* amorphous InGaZnO_x (In/Ga/Zn molar ratio 3/2/1), In atom (bonded to 6 O; 3.74 Å from the defect) at an O vacancy holding two H (charge 0; as two H on metals; the missing O was bonded to 2 In, 1 Ga and 1 Zn; nearest metals Zn at 1.9 Å, Ga at 2.1 Å, In at 2.5 Å, In at 3.1 Å and In at 3.6 Å): HSE06 on r²SCAN geometries (remark: such values missed their lab check, which had only other elements; a learned potential made the glass) ¹¹⁵In quadrupolar coupling constant C_Q 136 MHz